Computed values

DFT (r2SCAN) run on amorphous form of InGaZnO4, 12 non-hydroxyl O atoms (those within 4 Å of the defect) at interstitial H (charge -1; as a hydroxyl; nearest metals Ga at 2.3 Å, Ga at 2.4 Å, Zn at 2.4 Å, In at 2.6 Å and Zn at 2.7 Å) (remark: not checked against measurements; a learned potential made the glass; it may ionize in a larger cell; metals trap two of the electrons, and in HSE06 such forms are almost never as stable as charge +1; includes a lasting rearrangement of the glass; without the cell's charged background, about 0.2 eV higher per unit of positive charge) finished: mean initial-state chemical shift in O 1s binding energy with respect to the same sites in the defect-free host = -0.06 eV